Computed values

Compound  Symmetry  System  Method  Remark  Result
initially unpassivated 4H-SiC(11$\bar{2}$0) with 0.9 nm⁻² adsorbed S  -  surface unit cell of 1.07 nm²  RPBE//r2SCAN+rVV10  r2SCAN+rVV10 missed its lab check on level shifts  change in vacuum level on surface modification, aligned to the potential in the slab interior 0.04 eV
VN  P-6m2  Nb migration by the vacancy mechanism, on V's site, paired with a vacancy of V  optB86b-vdW on r2SCAN geometries  not checked against measurements; activation energies built on it missed their lab check  migration energy in the (001) plane 2.99 eV; upper limit on the migration energy for diffusion in all three dimensions 3.31 eV; energy of the highest solute–vacancy exchange transition state above the lowest-energy solute–vacancy pair 2.97 eV
Al  Fm$\bar{3}$m  bound vacancy–argon pair, p(Ar) = 1 bar, vacancies in thermal equilibrium, compound formation neglected  r²SCAN  not checked against measurements  base-10 logarithm of the solid solubility of argon at 100 °C in atoms per matrix atom -79.9; base-10 logarithm of the solid solubility of argon at 400 °C in atoms per matrix atom -47.1; base-10 logarithm of the solid solubility of argon at 800 °C in atoms per matrix atom -31.9
perovskite (BaZrO$_{3}$)_8 cell with 1 O missing and Sc occupying 2 of the Zr positions  -  lowest-energy ordering among those sampled, stress-free, SG Amm2, pseudocubic lattice parameters a ≤ b ≤ c, single domain at 0 K under clamped (fixed-strain) conditions  LDA  the same calculation in r2SCAN+rVV10 missed its lab check; functionals disagree on whether it's polar; the cell is polar, so this may be a frozen ferroelectric's response  mean zero-frequency dielectric permittivity ε(0) 41.6; static dielectric constant along a 39.5; total (electronic + ionic) dielectric constant along b 39.5; static permittivity parallel to the c axis 45.9
Co atom inserted into amorphous MgAl$_{2}$O$_{4}$  -  q = +1, E$_{F}$ = E$_{g}$/2 above the VBM, average of the lowest-energy sites of all cells  r²SCAN  not checked against measurements; a learned potential made the glass  insertion energy relative to bulk Co 1.76 eV; solution energy relative to an isolated Co atom -2.86 eV
Mo at the (11-21)[1-100] symmetric tilt grain boundary in hcp Ru  -  1.19 solute atoms per nm²  r²SCAN  this method missed its lab check  min. E$_{seg}$, E(most stable segregation site) − E(most stable site in bulk Ru) -0.19 eV
bixbyite In$_{2}$O$_{3}$  Ia$\bar{3}$  silver on the indium site (Ag$_\text{In}$), In site surrounded by 6 O atoms averaging 2.18 Å away, m$_{tot}$(q = +2) = 0 μB, m$_{tot}$(q = +1) = 1 μB  HISS  -  mass-weighted displacement ΔQ between charge states +2 and +1 2.07 amu^½ Å; maximum displacement of any atom between the q = +2 and q = +1 geometries 0.24 Å
HfZrO4  Cmmm  Re on Hf's site, with the pure elements as reservoirs  HSE  a hybrid suits this metal reservoir poorly; not checked against measurements  formation energy for E$_{F}$ in the middle of the band gap 6.99 eV; equilibrium charge state for a mid-gap Fermi level 0.00 e; energy of formation for net charge +3 with the electron chemical potential at the VBM 0.63 eV; energy of formation for net charge +2 with the electron chemical potential at the VBM 2.28 eV; energy of formation for net charge +1 with the electron chemical potential at the VBM 4.47 eV; energy of formation for net charge 0 with the electron chemical potential at the VBM 6.99 eV
α-Al2O3  R-3c  Ir on Al's site, charge +2, spin 1, about C1 symmetry, nucleus: Al with 6 O at 1.81 to 2.04 Å, 2.89 Å from the atom with the most spin  r2SCAN on HSE06 geometries  -  quadrupole coupling constant C$_{Q}$(²⁷Al) -3.40 MHz; N↑ − N↓ in the atom's Voronoi cell 0.005 electrons
Sb_5 cluster on a 1T-SnS$_{2}$ monolayer  -  not reacted with the substrate  r2SCAN+rVV10  this method missed its lab check  flat-lying to heaped or upright conversion energy -1.40 eV
NiAl  Pm$\bar{3}$m  randomly distributed substitutional V on Al sites, 6% of Al sites or 2.8 defects per 100 total sites, initial magnetic moments parallel  GGA-PBEsol  -  approx. Ni share of PDOS(E$_{F}$) 80 %; approx. Al share of PDOS(E$_{F}$) 6 %; approx. V share of PDOS(E$_{F}$) 14 %
C  Fd-3m  Ni on C's site, charge -1, spin 3/2, about Td symmetry, nucleus: C with 4 C at 1.52 to 1.54 Å, 5.05 Å from the atom with the most spin, mean of 12 alike  DD-PBE0 on HSE06 geometries  -  isotropic ¹³C hyperfine coupling constant 1.16 MHz; b(¹³C) (where A∥ = a + 2b) 0.30 MHz; N↑ − N↓ in the atom's Voronoi cell 0.004 electrons